Calculated properties

With GGA-PBEsol, we obtain for La3Au3SbAs2H3 (R3) (remark: doubtful: the gap is so narrow that the bands may be inverted) a direction-averaged hole mass m_h (harmonic mean) of 0.154 m_e.
Calculations on Na3Sr3P2Sb (P-62m) with GGA-PBEsol yield a direction-averaged hole mass m_h (harmonic mean) of 0.357 m_e, a Voigt–Reuss–Hill shear modulus of 28.18 GPa, an aggregate Young's modulus Y (VRH) of 67.43 GPa, a C11 of 69.17 GPa and a C12 of 16.71 GPa.
Calculations on lithium rubidium mercury telluride (LiRbHgTe) (F-43m) with WC yield a direction-averaged hole mass m_h (harmonic mean) of 0.538 m_e.
Calculations on ordered Ba0.75Ca0.25Se (Pm-3m) with OFR2 yield a direction-averaged hole mass m_h (harmonic mean) of 0.481 m_e.
With r²SCAN, we obtain for indium gallium aluminum arsenide (In2Ga2AlAs5) (R3m) a direction-averaged hole mass m_h (harmonic mean) of 0.093 m_e.
Calculations on H4MgCdO4 (P1) with GGA-PBEsol (remark: doubtful) yield a direction-averaged hole mass m_h (harmonic mean) of 1.171 m_e.
With r2SCAN+D3(BJ)-ATM, we obtain for RbIF6 (R-3) (remark: doubtful) a direction-averaged hole mass m_h (harmonic mean) of 6.090 m_e.
Calculations on Na2TlAsSe4 (I-42m) with r2SCAN-L (remark: doubtful) yield a direction-averaged hole mass m_h (harmonic mean) of 0.846 m_e.
Calculations on LuYTa2O8 (P2) with vdW-DF-cx yield a direction-averaged hole mass m_h (harmonic mean) of 1.920 m_e.
With r2SCAN+rVV10, we obtain for Te2O2I7Br (P1) (remark: doubtful) a direction-averaged hole mass m_h (harmonic mean) of 0.769 m_e.
Calculations on YBi3Se4F4 (P3m1) with r2SCAN+rVV10+SOC yield a direction-averaged hole mass m_h (harmonic mean) of 1.277 m_e and a formation energy referenced to the P3m1 phases of BiSeF and YSeF of -25.86 meV atom⁻¹.
With GGA-PBEsol, we obtain for ordered Mg0.75Hg0.25Te (Pm) a direction-averaged hole mass m_h (harmonic mean) of 0.299 m_e.
With GGA-PBEsol, we obtain for Cs2ZrBr5Cl (Cm) (remark: doubtful) a direction-averaged hole mass m_h (harmonic mean) of 1.252 m_e.
Calculations on LiZnSH (R-3m) with r²SCAN yield a direction-averaged hole mass m_h (harmonic mean) of 0.632 m_e.
With GGA-PBEsol, we obtain for cesium lanthanum lutetium fluoride (CsLaLuF7) (Amm2) (remark: doubtful) a direction-averaged hole mass m_h (harmonic mean) of 7.031 m_e.
With optB88-vdW, we obtain for indium gallium aluminum phosphide (InGa2Al2P5) (R3m) a direction-averaged hole mass m_h (harmonic mean) of 0.304 m_e.
Calculations on cadmium magnesium zinc telluride (CdMgZn2Te4) (I-4) with r²SCAN yield a direction-averaged hole mass m_h (harmonic mean) of 0.278 m_e.
With LMBJ, we obtain for Sr3BAsO3 (P63/mmc) (remark: doubtful) a direction-averaged hole mass m_h (harmonic mean) of 1.240 m_e.
With SCAN+rVV10, we obtain for HfGeN2O (I4mm) a direction-averaged hole mass m_h (harmonic mean) of 0.630 m_e.
Calculations on ZnAlSbTe (R3m) with LDA yield a direction-averaged hole mass m_h (harmonic mean) of 0.166 m_e.
With r²SCAN, we obtain for CdMg4S4Se (R3m) a direction-averaged hole mass m_h (harmonic mean) of 0.518 m_e.
With r²SCAN, we obtain for rubidium sodium indium bromide (Rb2NaInBr4) (P2/m) (remark: doubtful) a direction-averaged hole mass m_h (harmonic mean) of 1.416 m_e.
Calculations on Hg4MgZnSeTe5 (Cm) with r²SCAN (remark: doubtful: the gap is so narrow that the bands may be inverted) yield a direction-averaged hole mass m_h (harmonic mean) of 0.066 m_e.
With r2SCAN+D3(BJ), we obtain for AcHgO6I (P312) a direction-averaged hole mass m_h (harmonic mean) of 4.477 m_e.
Calculations on KRbTiF4Cl2 (Cm) with GGA-PBEsol (remark: doubtful) yield a direction-averaged hole mass m_h (harmonic mean) of 5.284 m_e.
With MS0, we obtain for MgBi2HfO6 (R3) (remark: doubtful) a direction-averaged hole mass m_h (harmonic mean) of 2.698 m_e.
With r2SCAN+rVV10, we obtain for LiInSeS (I2_12_12_1) a direction-averaged hole mass m_h (harmonic mean) of 0.540 m_e.
Calculations on sodium gold iodide (Na3AuI2) (I4/mmm) with GGA-PBEsol yield a direction-averaged hole mass m_h (harmonic mean) of 1.258 m_e, a Voigt–Reuss–Hill shear modulus of 8.79 GPa, an aggregate Young's modulus Y (VRH) of 22.66 GPa, a C11 of 29.62 GPa and a C12 of 18.09 GPa.
Calculations on KLaSn2O6 (C2/m) with r2SCAN+D3(BJ) (remark: doubtful) yield a direction-averaged hole mass m_h (harmonic mean) of 4.838 m_e.
Calculations on Rb2AuH5 (I4mm) with PBEsol+SOC (remark: doubtful) yield a direction-averaged hole mass m_h (harmonic mean) of 2.364 m_e.
Calculations on KAsTe2 (R3m) with AK13 yield a direction-averaged hole mass m_h (harmonic mean) of 1.149 m_e.
Calculations on Al4GeSb2Te (I-42m) with r2SCAN+D3(BJ) yield a direction-averaged hole mass m_h (harmonic mean) of 0.223 m_e.